{"compound": "Q³ α-cristobalite SiO₂(101) surface (4.9 SiOH nm⁻²)", "system": "band of the O-H stretch of OH bonded to Hf and Si (one mode per cell) at the reacting site after the step Hf-O-H* + Hf(NMe2)4 → Hf-O-Hf(NMe2)3* + HNMe2 (earlier: HfCl4 binds at O-H and loses Cl as HCl, then H2O replaces the grafted group's Cl with OH, releasing HCl (three times)), 1.6 nm² surface cell", "method": "r²SCAN+rVV10", "remark": "such values missed their lab check in r2SCAN+rVV10; the product may have lower forms", "harmonic vibrational frequency [1/cm]": 3603, "anharmonic frequency (Morse estimate) [1/cm]": 3406, "harmonic wavenumber ν̃ of the deuterated analogue (D instead of H) [1/cm]": 2623}